DFT results

When stannite Cu2HgSiTe4 (space group I-42m) (+2% biaxial strain in the (110) plane) is calculated with PET-MAD-S 1.6+D3(BJ) (machine-learned potential), the volume is 28.3 Å³/atom.